Simulation summary

DFT-r2SCAN gives a Ga atom (bonded to 4 O; 3.54 Å from the defect) at an O vacancy (charge +2; the missing O was bonded to 3 In and 1 Ga; nearest metals In at 2.2 Å, In at 2.3 Å, Ga at 2.3 Å, In at 2.7 Å and In at 3.4 Å) in amorphous InGaZnO4 generated with a cooling rate of 270 K/ps (remark: not checked against measurements; a learned potential made the glass; the structure isn't a minimum in HSE06; without the cell's charged background, about 0.2 eV higher per unit of positive charge; with the core hole its sign may differ) an initial-state Ga 1s core-level binding energy shift relative to the Ga average in the defect-free film of 0.20 eV and an initial-state contribution to the Ga 1s binding energy shift, referenced to the same atom with no defect present of 0.07 eV.